rev-vdW-DF2 run on thiophene adsorbed on W(110), with half a layer of O in threefold hollows (2×1), coverage 0.88 per nm², intact finished: shortest S_ads–W_surf bond distance = 2.77 Å
ωB97M-V//ωB97X-D3(BJ) run on gaseous Mo(CO)3(PH3), name: tricarbonyl(phosphine)molybdenum finished: Mo 4d AO contribution to the ionized MO (vertical ionization) = 70 %, O 2p AO contribution to the ionized MO (vertical ionization) = 16 %, C 2p AO contribution to the ionized MO (vertical ionization) = 9 %, root-mean-square orbital radius r_rms of the electron removed by vertical ionization = 1.8 Å
self-consistent HSE06 on r2SCAN+rVV10 geometries run on a shorted capacitor of wurtzite Al0.67Sc0.33N (0001) between Hf-ended HfN(111) electrodes, 8 cation planes thick, ordered alloy with zigzag chains of the rarer cation, rock-salt HfN strained to fit the film, abrupt single-domain model (remark: not checked against measurements; a band edge is near the Fermi level in r2SCAN+rVV10, so carriers may spill into the film; a hybrid is unreliable in the metal) finished: internal electric field along the film normal (positive along the polarization) = -3.6 MV/cm
ωB97M-V//PBE0-D3(BJ) run on gas-phase reaction Si(nBu)(NMe2)3 → SiH(NMe2)3 + C4H8, C4H8: 1-butene (remark: not checked against measurements) finished: enthalpy of reaction at 298 K = 122.7 kJ/mol, Gibbs free energy change of the reaction at 298 K and 1 bar = 69 kJ/mol, Gibbs free energy change of the reaction at 500 K and 1 bar = 31 kJ/mol, Gibbs free energy change of the reaction at 700 K and 1 bar = -8 kJ/mol
DD-RSH-CAM run on ZrSiO4 (space group I41/amd), interstitial W (remark: a lower state may be missing; this method missed its lab check) finished: max. stable charge state q = 6 e
r²SCAN run on a-In-Ga-Zn-O (In:Ga:Zn = 3:1:1) containing an O_i defect, at a site where it relaxes in charge state 0 to a peroxide ion, with O–In bonds of 2.26, 2.29 and 2.31 Å on one O and 2.27 and 2.28 Å on the other (remark: a learned potential made the glass; not checked against measurements, and a related check on crystals missed; a single hole may be bound too weakly; one site in one model) finished: effective Hubbard correlation energy U of the defect = -0.16 eV
HISS + transition-state theory with a kT/h prefactor run on oxygen vacancy near the a-Al2O3/a-In3GaZn2O8 interface, 1.4 Å into the amorphous Al2O3 from interface 2, total charge 0, reaction: the O vacancy + H2 → 2 H on its cations (remark: one path at one site in one model; the reactants have a lower arrangement; not checked against measurements) finished: log10 kf (kf in s⁻¹, ZPE-corrected) at 125 °C = 2.7, log10 kf (kf in s⁻¹, ZPE-corrected) at 400 °C = 7.1
GGA-PBEsol run on rutile TiO2 supercell (8 formula units) containing 1 oxygen vacancy and 2 Ga substituting for Ti, lowest-energy configuration found, (110) film coherently strained to MoO2, space group P1 (remark: not checked against measurements; for one orientation of the dopants) finished: frequency of the lowest optical mode at Γ in the 23-atom cell without LO-TO splitting = 48 cm-1, highest optic-mode wavenumber at the Brillouin-zone centre (cell of 23 atoms, LO–TO splitting omitted) = 864 cm-1
ωB97M(2)//PBE0-D3(BJ) run on the gas-phase reaction ScCp2(NHMe) → ScCp2 + NHMe (remark: not checked against measurements) finished: enthalpy of bond dissociation at 298 K = 371.3 kJ/mol
HSE06-D3(BJ) on r2SCAN+rVV10 geometries run on one CO molecule on free-standing pristine hexagonal bilayer SiO2, at the transition state for passing through finished: computed zone-center energy gap in a periodic sheet of 84 atoms = 6.99 eV
r2SCAN+rVV10 run on Si(100)(2×1) with two F atoms per dimer (one on each Si), etch step (*Si)2(*SiF)SiF + HF(g) → (*Si)2SiF2 + *SiHF (HF breaking the Si-Si dimer bond; doped with P; P in place of a subsurface Si, two bonds from the site), 1.18 nm² supercell (remark: a state is metallic, and so sensitive to the k-mesh; for very heavy doping, and the dopant's effect is uncertain by about 0.1 eV) finished: vibrational zero-point correction to the product energy with respect to the infinitely separated reactants = 0.04 eV
r2SCAN+rVV10 run on Nd-doped monoclinic HfO2 (P21/c) with Nd on 18.8% of cation sites and charge-compensating vacancies on 4.69% of O sites, fully relaxed, single Hf26Nd6O61 SQS finished: β angle = 97.4 deg, cell volume divided by the number of cation sites = 35.85 Å³
r2SCAN ΔSCF run on monoclinic HfO2 (space group P21/c), In on Hf's site next to interstitial H, charge 0, atom: O with 2 Hf at 2.01 to 2.03 Å and 1 In at 2.23 Å, 2.2 Å from the defect (remark: such values missed their lab check) finished: O 1s binding energy shift with respect to the corresponding site in the pristine bulk = -0.33 eV, O 1s XPS chemical shift vs. the mean of all oxygen sites in the defect-free crystal = -0.58 eV, initial-state contribution to the O 1s core-level shift relative to the same site in the perfect crystal = -0.26 eV, final-state contribution to the O 1s core-level shift relative to the same site in the perfect crystal = -0.07 eV
r2SCAN + Landauer transport run on bcc Mo Σ3[1-10](33-2)/(-1 -1 14) ATGB (remark: this method missed its lab check; may not be converged) finished: RA product = 0.858 fΩ m², average electron reflection coefficient, incident from the (33-2) grain = 50.5 %, average electron reflection coefficient, incident from the (-1 -1 14) grain = 51.8 %, area-normalised Landauer conductance, G/A = 0.5962 ×10¹⁵ S/m²
LAK on r2SCAN geometries run on amorphous In-Ga-Zn oxide (In:Ga:Zn = 2:1:2), O atom (bonded to 2 In and 1 Zn; 3.94 Å from the defect) at interstitial H (charge -1; as a hydroxyl; nearest metals Zn at 2.3 Å, Zn at 2.4 Å, In at 2.5 Å, In at 2.7 Å and In at 3.3 Å) (remark: such values missed their lab check; a learned potential made the glass; metals trap two of the electrons, and in HSE06 such forms are almost never as stable as charge +1; includes a lasting rearrangement of the glass) finished: ¹⁷O QCC (C_Q) = 3.16 MHz
GGA-PBEsol run on wurtzite AlN with oxygen substituted on 12.5% of anion sites and a compensating cation-vacancy concentration of 4.17% of cation sites, no external stress, supercell composition Al46N42O6, one polar domain (remark: the same calculation in r2SCAN+rVV10 missed its lab check) finished: piezoelectric coefficient d33 = 6.7 pm/V, piezoelectric coefficient d31 = -3.2 pm/V, piezoelectric coefficient d15 = -3.3 pm/V, d33,f with in-plane substrate clamping, along c = 4.75 pm/V
PBE0-D3(BJ) on r2SCAN+rVV10 geometries run on amorphous hydrogenated silicon nitride (SiN:H) with 20 atomic percent hydrogen (simulation cell Si44N62H26), reaction Si-N + H2 → Si-H + H-N of one molecule with one Si-N bond, a single typical 1.8 Å bond between the attacked Si (bound to 4 N) and the leaving N (bound to 3 Si, angles to the bond 113° and 140°) (remark: barely checked against measurements; the glass is a bond-switching model; probably about 0.2 eV too low, to judge by coupled cluster on molecules) finished: transition-state energy relative to the gas-phase molecule and pristine glass = 2.34 eV, barrier height from the molecule's lowest-energy configuration adjacent to the bond = 2.34 eV
B2GP-PLYP-D3(BJ)//ωB97X-D3(BJ) run on reaction ZrF(OH)2(g) + e⁻ → Zr(OH)2⁺(g) + F(g) + 2e⁻ (remark: not checked against measurements) finished: Eth (thermochemical, 0 K) = 13.09 eV
transition-state theory on r2SCAN+rVV10 run on hydroxylated monoclinic ZrO2(-111), with 4.5 bridging OH per nm², reaction O-H* + HfCl4 → O-HfCl3* + HCl at a full inhibitor layer of (dimethylamino)trimethylsilane (bound by SiMe3(NMe2) + H* → SiC3H9* + C2H7N; 3.0 per nm²), less one molecule per cell,, 1.33 nm² cell, gas at 10 Pa (remark: not checked against measurements; with estimated vibrations) finished: lg(k_des/s⁻¹) for gaseous product desorption, T = 250 °C = 13.0, decadic logarithm of the reaction probability per incident molecule at 250 °C = 0.0
r2SCAN+rVV10 on rescaled rev-vdW-DF2 geometries run on substitutional S at the Ir site 4.4 Å below the Al/Ir-terminated IrAl(110) surface (remark: the same calculation in rev-vdW-DF2 missed its lab check on pure metals) finished: S-for-Ir substitutional energy with μ(S) = E(H2S, gas) − E(H2, gas) and μ(Ir) = E(solid Ir) per atom = 4.26 eV
detailed balance with unit sticking on rev-vdW-DF2 run on TaCl5 adsorbed on Si-terminated TaSi2(10-12) (remark: this method missed its lab check on binding energies) finished: log₁₀ of the desorption rate coefficient in s⁻¹ at 200 °C = -0.1, log₁₀ of the desorption rate coefficient in s⁻¹ at 300 °C = 3.1, log₁₀ of the desorption rate coefficient in s⁻¹ at 400 °C = 5.3
LC-ωPBE-D3(BJ)/SMD//B3LYP-D4 run on Si-N bond breaking by H2O (aqueous, Si3N4 cluster model Si(NHSiH3)2(NH2)-NHSiH3), 3 additional explicit water molecules, pure water, associative mechanism (remark: this method missed its lab check; the change with temperature is unreliable; ωB97M-V's Si-N barriers are far below those from measured etch rates) finished: log10 of the Eyring rate constant per bond (s⁻¹) in pure water at 80 °C = -0.9, log10 of the Eyring rate constant per bond (s⁻¹) in pure water at 160 °C = 0.0
r2SCAN ΔSCF run on beta-gallium(III) oxide (space group C2/m), Va_O-C_O pair, charge -2, on the O site with 3 Ga at 1.84 to 1.94 Å and the O site with 4 Ga at 1.87 to 2.07 Å, atom: C with 4 Ga at 1.87 to 1.96 Å, part of the defect (remark: such values missed their lab check) finished: initial-state term of ΔEB(C 1s) (reference: interstitial C, defect charge +4) = -10.31 eV
ωB97X-D3(BJ) run on gaseous Rh(EtCp)(CO)⁻, doublet, anion of: carbonyl(ethylcyclopentadienyl)rhodium finished: Hirshfeld charge on Rh = 0.03 e, EtCp ligand charge (Hirshfeld) = -0.62 e, CO ligand charge (Hirshfeld) = -0.41 e, Hirshfeld spin density on Rh = 0.76, Hirshfeld spin population on the ethylcyclopentadienyl ligand = 0.13, spin population (Hirshfeld) of coordinated CO = 0.11